Simulation summary

Within LDA, MnCo2Al5 (I4/mmm) is found to have a net spin moment of 0.23 μB per atom.
Cr1 Pd2 Rh1 (P4/mmm) was studied in r²SCAN (remark: doubtful), where its ΔHf equals -0.07 eV/atom.
Within BLYP, Co4 Ga1 Mn3 (P4/mmm) is found to have a mean density of states in a window of roughly ±0.2 eV centred on EF of 0.692 states/eV per atom, a DOS spin polarization near EF of 85.75 % and a highest spin magnetic moment among all atomic sites of 2.786 μ_B.
Al1 Ga4 In1 La2 Pd2 (Pmm2) was studied in r²SCAN, where its ΔHf equals -0.78 eV/atom.
Within vdW-DF3-opt2, Al1 B2 Ga2 N5 (R3m) (at 3 GPa) is found to have an effective mass of electrons of 0.43 mₑ.
Within PET-OMAD-S (machine-learned potential), Nb1 Pt1 Se3 Te1 (Cm) (remark: doubtful: it includes the strain energy of another functional's geometry) is found to have a ΔHf of -0.51 eV/atom.
Within PBEsol+SOC, Fe1 H6 Li1 Na2 (P-3m1) (spins up-up-down) is found to have a highest spin magnetic moment among all atomic sites of 1.090 μ_B, a largest single-atom μ_orb (magnitude) of 0.282 μ_B and an energy relative to the FM-initialized state of 1.942 meV per Fe atom.
Au3 Ge1 La4 (Pmm2) was studied in HSE, where its mean density of states in a window of roughly ±0.2 eV centred on EF equals 0.694 states/eV per atom, its modulus of rigidity (Hill average) equals 17.33 GPa, its Young's modulus (Voigt–Reuss–Hill average) equals 47.73 GPa, its Poisson's ratio (Voigt–Reuss–Hill average) equals 0.377, its polycrystalline P-wave velocity equals 3.113 km s⁻¹ and its transverse sound velocity vt of the polycrystalline aggregate equals 1.384 km s⁻¹.
Within SevenNet-l3i5 (machine-learned potential), AuTaS3 (Cmcm) (at 8 GPa) is found to have a volume per atom of 17.5 Å³ per atom.
Within GGA-PBEsol, As1 Ga6 P4 Sb1 (C222) is found to have a hole effective mass mh* harmonically averaged over directions of 0.157 mₑ, a modulus of rigidity (Hill average) of 46.14 GPa, a Young's modulus (Voigt–Reuss–Hill average) of 114.9 GPa, a Poisson's ratio (Voigt–Reuss–Hill average) of 0.245 and a Vickers hardness HV from an empirical formula of 6.966 GPa.
Ag1 As1 Cu2 Se4 (I-42m) (on the lattice of AgCu2SbSe4) was studied in HSE (remark: doubtful), where its calculated energy band gap equals 0.51 eV.
Within r²SCAN, S3 Se1 Sn2 (Pmc21) is found to have a mean density of states in a window of roughly ±0.4 eV centred on EF of 0.060 states/eV per atom.